First-principles data

Crystal	Symmetry	Case	Functional	Result
Ni	-	(11-20) slab, about 8 Å thick, with Fe for the outermost Ni	DFT (PBE)	mean distance to the nearest neighbour 2.404 Å; height between the outermost atoms 6.084 Å; distance from a replaced site to the nearest atom of the rest of the film 2.398 Å
Si3Ge2Sn	Cm	-	PET-OMat-S (machine-learned potential)	volume 23.8 Å³/atom
PdNiGe2	Pmn21	(100) surface, 7.0 Å film	DFT (r2SCAN)	work function 4.55 eV
C3Si	R3m	(11-20) surface, 4.3 Å film	Tersoff (force field)	surface energy 1.30 J/m2